Computed values

When the ligand transfer O* + SOF2 → O-SOF* + F*, which hands F to a top Zn atom (originally bonded to 3 O) on clean (10-10)-oriented slab of wurtzite ZnO (1.34 nm² cell) is calculated with r²SCAN+rVV10, the length of the new F-Zn bond in the product is 1.91 Å and the length of the new S-O bond in the product is 1.55 Å.